{"formula": "C12H16Br2O2", "sg": "P-1", "xc": "r²SCAN+rVV10", "shortest H–O bond length [Å]": 0.97, "shortest C–H bond length [Å]": 1.08, "shortest C–O bond length [Å]": 1.35, "d_NN(C–C) [Å]": 1.38, "shortest C–Br bond length [Å]": 1.89}